Q: What does ωB97X-D3(BJ) give for gaseous YCl3(AsH3)⁻ (doublet, anion of: (arsine)trichloroyttrium)?
A: The Hirshfeld partial charge on yttrium is 0.23 e, the algebraically smallest Hirshfeld charge of an individual chlorine atom is -0.41 e, the maximum Cl partial atomic charge (Hirshfeld) is -0.39 e, the Hirshfeld charge on the arsine ligand is -0.05 e, the Hirshfeld spin population on the Y atom is 0.69 and the Hirshfeld spin population per Cl atom is 0.02.

Task: estimate the ωB97X-D3(BJ) result for gaseous YMeCl2 (name: dichloro(methyl)yttrium).
Answer: Hirshfeld partial charge on yttrium 0.91 e, Hirshfeld charge of the methyl ligand -0.28 e and partial charge per Cl atom (Hirshfeld) -0.31 e

Q: What does ωB97X-D3(BJ) give for gaseous YCl2(SMe)⁻ (doublet, anion of: dichloro(methanethiolato)yttrium)?
A: The Hirshfeld partial charge on yttrium is 0.17 e, the partial charge per Cl atom (Hirshfeld) is -0.39 e, the Hirshfeld charge on the methanethiolato ligand is -0.38 e, the Hirshfeld spin population on the Y atom is 0.89, the Hirshfeld spin population per Cl atom is 0.02 and the Hirshfeld spin population on the methanethiolato ligand is 0.07.

Q: What does ωB97X-D3(BJ) give for gaseous YH(OMe)2⁻ (doublet, anion of: hydridodimethoxoyttrium)?
A: The Hirshfeld partial charge on yttrium is 0.13 e, the net Hirshfeld charge on the single-atom hydrogen ligand of the central yttrium is -0.31 e, the Hirshfeld charge on each methoxy ligand is -0.41 e, the Hirshfeld spin population on the Y atom is 0.93, the Hirshfeld spin on the terminal H bound directly to the central Y is 0.02 and the Hirshfeld spin population on each methoxy ligand is 0.03.